{"formula": "tripotassium hexafluorocobaltate", "sg": "Fm-3m", "xc": "PBE+U", "volume [Å³/atom]": 16.6}
{"formula": "CeBi2O4Se", "sg": "P4/mmm", "xc": "r2SCAN+rVV10", "net magnetic moment μ [μB/atom]": 0.00}